When a neutral Ni_Pt center (next to 4 Fe and 8 Pt) in Fe4 Ni4 Pt5 (P-1, no. 2) (26-atom cell) is calculated with HISS (remark: doubtful: the cells may be in different spin or electronic states, so their differences needn't come from the stated change), the density of states within about 0.4 eV of the Fermi level is 0.253 states/eV per atom, the spin polarisation near the Fermi level is -11.22 %, the net spin moment of the cell is 38.85 μB and the largest spin moment on one atom is 3.672 μB.
When Cu1 P1 Pt5 (P4/mmm, no. 123) is calculated with DFT (r2SCAN), the density of states within about 0.4 eV of the Fermi level is 0.702 states/eV per atom.
When rocksalt InAs is calculated with OFR2, the density of states within about 0.4 eV of the Fermi level is 0.557 states/eV per atom.
We ran DFT-PBEsol on a neutral V_Cs center (9-fold site) in Cs3 P1 Se7 Sn1 (P-1, no. 2) (24-atom cell) and found that its mean outward shift of the defect site's first shell of neighbours is -0.082 Å and its largest shift of a host atom is 0.630 Å.
When the B1 N1 Zr2(0 0 1) surface (Cmcm, no. 63) (9.5 Å film) is calculated with DFT-PBEsol, the surface energy is 2.77 J/m².
We ran hybrid DFT (HSE06) on Al2 Cu1 O4 (Fddd, no. 70) (remark: doubtful: it relaxed to a cell whose proportions differ from the given one's by over 8%) and found that its largest spin moment on one atom is 0.804 μB.
We ran DFT (r2SCAN) on a Sb_Se center (site 1 of 4) in Cd3 S4 Se4 Zn5 (P3m1, no. 156) (1 in 12) and found that its lattice constant a is 4.019 Å, its lattice constant c is 26.84 Å, its mean distance from the doped site to its 4 nearest neighbours is 2.569 Å and its change in volume per atom is 0.986 %.
When a neutral Ir_Ru center in Al1 Ir1 Mo5 Ru1 (Pmm2, no. 25) (32-atom cell) is calculated with DFT-PBEsol, the density of states within about 0.4 eV of the Fermi level is 0.621 states/eV per atom.
When the Hf1 N4 Nb1 Zr2(11-20) surface (R3m, no. 160) (4.8 Å film) is calculated with hybrid DFT (HSE06) (remark: doubtful: it includes the strain energy of another functional's geometry), the surface energy is 2.78 J/m².
We ran DFT (r2SCAN) on the Mo8 Nb1 Ta2(0 0 1) surface (C2/m, no. 12) (13.7 Å film) and found that its surface energy is 3.47 J/m².
When Sr3Zn3Al (P-1) is calculated with OFR2, the density of states within about 0.4 eV of the Fermi level is 0.698 states/eV per atom.
When a Br_Te center (site 3 of 3) in Ag2 Ba1 Ge1 Se1 Te3 (P1, no. 1) (1 in 12) is calculated with hybrid DFT (HSE06) (remark: doubtful), the calculated widest gap near the Fermi level is 0.448 eV.
When Sr1 Zn2 (P6/mmm, no. 191) is calculated with MVS, the calculated band gap is 0.00 eV.
When the Se2 Te1 Zn3(1 0 0) surface (I-4m2, no. 119) (6.1 Å film) is calculated with DFT (LDA), the electron affinity is 3.91 eV.
We ran DFT-PBEsol on a neutral V_O center (site 4 of 4) in Mn1 Na1 O4 (P21/c, no. 14) (24-atom cell) and found that its calculated widest gap near the Fermi level is 1.496 eV and its calculated gap between filled and empty levels is 0.042 eV.
When the Cd5 Se1 Te4(1 0 0) surface (I-4m2, no. 119) (4.5 Å film) is calculated with PBEsol+D3, the ionization energy is 5.47 eV.